We ran HSE06 at r2SCAN's lattice on Au on Si's site next to interstitial F in diamond cubic Si [Fd-3m] (charge +1, Cs but nearly C3v symmetry) (remark: further local modes may be missing) and found that its d(F–Si) at the defect (64-atom host supercell, 1 k-point) is 1.617 Å.
We ran r2SCAN+rVV10 on a free-standing cubic (P-43m) HfO2(111) slab with 5 cation layers (at -4.5% biaxial strain, bare, held to its symmetry) (remark: not checked against measurements; keeps its phase only while its symmetry is held; the k-mesh can miss a band edge) and found that its EA (bulk band edge, positive polar face) is 3.02 eV and its electron affinity χ of the negatively poled surface, referenced to the bulk conduction band minimum is 2.65 eV.
When gaseous ScI2(OH)⁺ (doublet, rearranged, cation of: hydroxodiiodoscandium) is calculated with ωB97X-D3(BJ), the ZPVE is 0.397 eV, the lowest harmonic vibrational wavenumber is 76 cm⁻¹ and the ω_max (harmonic) is 3901 cm⁻¹.
When the reaction Si-N + HF → Si-F + H-N of one molecule with one Si-N bond in a-SiN:H with 20 at.% H (Si44N62H26 model) (one 1.78 Å bond, chosen for its low-lying saddle point, between the attacked Si (bonded to 4 N) and the leaving N (bonded to 1 H and 2 Si, at 112° and 133° to the bond)) is calculated with r2SCAN+rVV10 (remark: the glass is a bond-switching model; the highest of 2 saddles; the attacked bond doesn't fully break; a higher saddle may lie on the way), the zero-point energy (ZPE) contribution to the transition state energy, referenced to the isolated molecule and the empty glass is 0.11 eV.
We ran ωB97X-D3(BJ) on an intermediate of the gas-phase reaction RuO4 + Si(NH2)3 → RuO3 + Si(O)(NH2)3 (doublet, with both the old and the new bonds; second reactant: a molecular model of a K centre, which is a threefold Si with an unpaired electron; surface modeled: silicon nitride) and found that its r(Ru–O) of the scissile bond is 1.83 Å, its Ru-O MBO (bond broken on reaction) is 0.90, its r_Si–O (bond formed during the reaction) is 1.70 Å and its MBO of the Si–O bond that forms in the reaction is 0.90.
We ran PBE0-D3(BJ)//ωB97X-D3(BJ) on the gas-phase dissociation Ru(allyl)Cl(CO) → Ru(allyl)Cl + CO (remark: not checked against measurements) and found that its bond dissociation energy D_0 is 2.09 eV.
We ran r2SCAN on interstitial H near the pseudomorphic Al0.25Ga0.75N/GaN(0001) interface (2.7 Å into the GaN from interface 1, the Ga face, (0001), of GaN against Al0.25Ga0.75N, bonded to 1 Ga + 1 N at charge +1, bonded to 3 Ga at charge -1) (remark: one site in one model; a metastable level in HSE06; the same calculation in HSE06 missed its lab check) and found that its energy of the 0/-1 transition level relative to the valence-band edge of GaN is 1.49 eV.
When an O atom (bonded to 1 In, 1 Ga and 2 Zn; 3.85 Å from the defect) at interstitial H (charge +1; as a hydroxyl; nearest metals Ga at 2.3 Å, Zn at 2.5 Å, Zn at 2.7 Å, In at 2.8 Å and In at 3.5 Å) in a-InGaZnO4 cooled at a rate of 270 × 10¹² K/s is calculated with HSE06 on r2SCAN geometries (remark: such values missed their lab check; a learned potential made the glass; includes a lasting rearrangement of the glass), the ¹⁷O C_Q is -2.37 MHz.
We ran r2SCAN+rVV10 on wurtzite AlN with Zn on 8.33% of the cation sites and Ti on 8.33% of the cation sites ((0001) film at 0% biaxial strain, one quasi-random Al40Zn4Ti4N48 cell) (remark: not checked against measurements) and found that its a is 3.137 Å and its c-axis length is 4.988 Å.
We ran LDA on zinc blende ZnO doped with 25% Mg on the cation sites (σ = 0, single SQS configuration, Zn36Mg12O48) (remark: not checked against measurements) and found that its ΔE vs. wurtzite (B4) is 19.2 meV per formula unit.
We ran B2GP-PLYP-D3(BJ)//ωB97X-D3(BJ) on the gas-phase ion-pair formation e⁻ + BMe2(OMe) → BMe(OMe)⁺ + CH3⁻ + e⁻ (remark: not checked against measurements) and found that its E_th (thermochemical, 0 K) is 9.95 eV.
We ran r2SCAN+rVV10//rev-vdW-DF2 on W–CH3NCH2 bond cleavage in adsorbed W(CH3NCH2), giving W* + CH3NCH2*, on W(110) (remark: the same calculation in rev-vdW-DF2 missed its lab check) and found that its E_TS − E_IS, with the adsorbed reactant as initial state is 0.64 eV.
When a Ti interstitial in rhombohedral lanthanum aluminate is calculated with DD-RSH-CAM, the shortest Ti–O bond length, q = +2 is 1.90 Å, the shortest Ti–O bond length, q = +1 is 2.01 Å and the shortest Ti–O bond length, q = 0 is 2.02 Å.
We ran r2SCAN on the (100) surface plane of hafnium nitride [Fm-3m] (15.8 Å slab model cleaved across an interlayer gap of 2.26 Å, relaxed with (1×1) periodicity, each face ending in Hf and N, N atom nearest the vacuum) and found that its atomic displacement along the outward surface normal from the bulk-truncated position is 0.07 Å, its lateral displacement relative to the bulk-terminated position is 0.00 Å, its q_Bader is -1.92 e and its shortest N-Hf interatomic distance is 2.269 Å.
We ran a collision-limit estimate on r2SCAN-D4//PBE0-D3(BJ) on the gas-phase reaction AsH2(tBu) → AsH2 + tBu (remark: not checked against measurements) and found that its log10 of the upper limit to the high-pressure-limit rate constant (s⁻¹) at 200 °C is -3.8, its log10 of the upper limit to the high-pressure-limit rate constant (s⁻¹) at 300 °C is 0.2 and its log10 of the upper limit to the high-pressure-limit rate constant (s⁻¹) at 400 °C is 3.0.
We ran rev-vdW-DF2 on the band of the bend of OH bonded to Si (mixed with the motion of the slab's own bonds; Si-O stretch of OH bonded to Si; 4 modes per cell) at the reacting site before the step O-H* + HfCp(NMe2)3 → O-Hf(C5H5)(NMe2)2* + HNMe2 on α-cristobalite SiO2(101) surface with 4.9 single silanol groups per nm² (cell covering 1.6 square nanometres) (remark: not checked against measurements) and found that its I_IR per cell (E ⊥ surface) is 30 km/mol.
When wurtzite AlN with Mg on 16.7% of the cation sites and Sn on 16.7% of the cation sites (stress-free, one quasi-random Al32Mg8Sn8N48 cell, single domain) is calculated with PBEsol (remark: the same calculation in r2SCAN+rVV10 missed its lab check), the d33 piezoelectric coefficient is 7.7 pm/V, the d31 piezoelectric coefficient is -3.3 pm/V, the d15 piezoelectric coefficient is -4.5 pm/V and the d33,f with in-plane substrate clamping, along c is 5.46 pm/V.
We ran PBEsol on polar orthorhombic ZrO2 (space group Pca2_1) with 6.25% of the cations replaced by Sc and 6.25% by Nb (zero stress, single Zr28Sc2Nb2O64 SQS, single domain, axis 1 ∥ long axis, axis 3 ∥ P (fluorite reference)) (remark: not checked against measurements) and found that its piezoelectric tensor component e33 is -1.56 C m⁻², its piezoelectric tensor component e31 is -1.80 C m⁻², its piezoelectric tensor component e32 is -1.85 C m⁻², its piezoelectric tensor component e15 is -0.30 C m⁻² and its piezoelectric tensor component e24 is 0.80 C m⁻².
We ran scalar-relativistic MP2 on an isolated pair of neutral Mn and La atoms (lowest electronic state found, spin-unrestricted) (remark: unlike r2SCAN's) and found that its net unpaired electron count at an internuclear distance of 0.4 Å is 2, its net unpaired electron count at an internuclear distance of 0.45 Å is 2 and its net unpaired electron count at an internuclear distance of 1.6 Å is 0.00.
We ran r2SCAN on an O atom (bonded to 3 Ga; 2.70 Å from the defect) at an O vacancy (charge 0; the missing O was bonded to 3 Ga; nearest metals Ga at 1.4 Å, Ga at 1.6 Å, Ga at 2.1 Å, Ga at 3.0 Å and Ga at 3.4 Å) in Ga2O3 (amorphous) (remark: such values missed their lab check; a learned potential made the glass) and found that its ¹⁷O C_Q is 4.10 MHz and its η (EFG) is 0.27.
We ran HSE06 on N on O's site in theta-Al2O3 [C2/m] (charge +2, spin 1/2, on the O site with 3 Al at a mean 1.83 Å, about C1 symmetry, nucleus: O with 3 Al at 1.76 to 1.87 Å, 2.56 Å from the atom with the most spin) and found that its isotropic ¹⁷O HFCC is -7.48 MHz, its A_dip(¹⁷O) (A∥ = A_iso + 2A_dip) is -4.66 MHz, its ¹⁷O quadrupolar coupling constant C_Q is 2.93 MHz, its quadrupole asymmetry parameter is 0.46, its site spin magnetisation (Voronoi-cell integration) is 0.025 electrons and its atomic s spin population ρ_s (PAW sphere) is 0.001 electrons.
We ran B3LYP-D4/C-PCM on the first intermediate in the aqueous cleavage of the Hf-O bond of Hf(OH)3-OSi(OH)3 (a cluster model of a silicate of Hf) by F⁻ (3 further explicit waters, etchant at 1 mol/L, a path on which the metal first binds the new group; at this point: with the bond whole and a new group other than water on the metal) and found that its distance between the central Hf and the leaving O is 2.046 Å, its hafnium–fluorine distance in the new bond is 2.033 Å and its ∠(new bond, bond to LG) is 171 deg.
We ran transition-state theory on PBEsol with r2SCAN+rVV10's prefactor on a stepped Cu(100) surface with a single Ir adatom at a close-packed step (remark: the same calculation in r2SCAN+rVV10 missed its lab check on barriers; the adatom is metastable, as it's lower once it enters or rearranges the surface) and found that its jump rate per path parallel to the step at its foot, 25 °C is 220 s⁻¹, its jump rate per path parallel to the step at its foot, 100 °C is 23000 s⁻¹, its jump rate per path parallel to the step at its foot, 250 °C is 4.9e+06 s⁻¹ and its jump rate per path parallel to the step at its foot, 400 °C is 9.4e+07 s⁻¹.
We ran ωB97X-D3(BJ) on gaseous Zn(nBu)⁻ (singlet, anion of: butylzinc) and found that its Hirshfeld charge of the zinc atom is -0.44 e and its Hirshfeld charge on the butyl ligand is -0.56 e.
When antisite As on the Ga sublattice in gallium arsenide (charge +1, spin 1/2, about Td symmetry, nucleus: Ga with 4 As at 2.45 to 2.46 Å, 4.63 Å from the atom with the most spin, mean of 12 alike) is calculated with HSE06 (remark: the isotropic part lacks core polarization), the ⁶⁹Ga principal hyperfine coupling constant (smallest in magnitude) is -1.35 MHz, the ⁶⁹Ga A-tensor eigenvalue of intermediate magnitude is -1.51 MHz and the gallium-69 hyperfine parameter along the principal axis of strongest coupling is -1.73 MHz.
When dissociation of adsorbed CH3CH(O)CH2NCH2 into adsorbed CH3CH(O)CH2NCH and an adsorbed H atom on Ni-terminated δ-Ni2Si(100) (axes b < a < c) is calculated with RPBE//rev-vdW-DF2, the E_TS − E_IS, with the adsorbed reactant as initial state is 0.67 eV.
We ran r2SCAN+rVV10 on t-KNbO3(001) (space group P4mm) between TiC(001) electrodes in short circuit (16 cation planes thick, ending in NbO2 below and KO above, rock-salt TiC strained to fit the film, abrupt single-domain model, polarized toward the top interface) (remark: not checked against measurements; the electrode is strained by up to 8.1%; sensitive to the k-mesh; carriers spilled into the film in r2SCAN+rVV10, so barriers and fields reflect a pinned band edge, not the interface) and found that its displacement field D in the middle of the film is 25.9 μC/cm².
We ran harmonic transition-state theory on RPBE//rev-vdW-DF2 on the reaction SiH2Cl2* → SiH2Cl* + Cl* on Si-terminated ZrSi2(021) (axes c < a < b) (remark: DFT didn't follow the whole path) and found that its log10 of the backward rate constant in site⁻¹ s⁻¹ at 300 °C and unit coverages is -0.7 and its base-10 logarithm of the reactive sticking coefficient at 300 °C is -8.5.
When Mo(CO)6 + O3 + H2 thermal ALD of Mo on an Mo(321) substrate, reactants dosed in the order listed (doses: 10 Pa for 2 s then 100 Pa for 10 s then 100 Pa for 10 s, with 5 s purges) is calculated with a mean-field microkinetic model on rev-vdW-DF2 (worse than guessing on published processes) (remark: this model missed its lab check; every site acts as a step edge in the model; the model has no sink for the precursor's carbon, so any that stays limits growth; saturation is unsure, as dense layers rebuild the surface; by-products leave only because the model's crowding weakens their binding; self-limited growth, with solid MoO2 favoured), the net areal density of Mo atoms added per cycle at 100 °C is 2.7 atoms/nm².
When BO adsorbed on Ir(111) is calculated with optB88-vdW//rev-vdW-DF2 (remark: the same calculation in rev-vdW-DF2 missed its lab check), the E_f [BH3(g)/H2O(g)/H2(g) reference] is -2.05 eV.
We ran RPBE//rev-vdW-DF2 on the ligand-loss step on Al/Ir-terminated IrAl(110) (Ir(CH3C(CH2)CH3)(CO)3* → Ir(CO)3* + CH3C(CH2)CH3*) (remark: no saddle, and the path may rise further; the top lies below the separated reactants or products) and found that its energy of the highest point on the proposed path relative to the adsorbed reactant is -0.16 eV.
When the etch reaction ScF3(s) + 3 HI(g) → ScI3(g) + 3 HF(g) of bulk crystalline ScF3 [Pm-3m] is calculated with RPBE//r2SCAN+rVV10 (remark: only r2SCAN+rVV10 has a lab check's verdict), the overall reaction energy per atom removed is 3.25 eV.